DFT results

| Formula | Space group | Case | Method | Remark | Result |
|---|---|---|---|---|---|
| HfMoO5 | Pmn21 | - | GGA-PBE | - | longest distance from Mo to its first shell of neighbours 1.767 Å |
| BiSbTe3 | P21/m | +1% biaxial (001) strain at constant perpendicular cell length | vdW-DF-cx | - | calculated smallest direct gap 0.160 eV |
| Sc2AlGaO6 | R3 | - | BLYP | doubtful: it includes the strain energy of another functional's geometry | formation energy -3.16 eV/atom |
| Fe7Pt8Ni | Cmmm | at 4 GPa | GGA-PBEsol | - | density of states within about 0.4 eV of the Fermi level 0.879 states/eV per atom; spin polarisation near the Fermi level -29.76 %; largest spin moment on one atom 2.870 μB |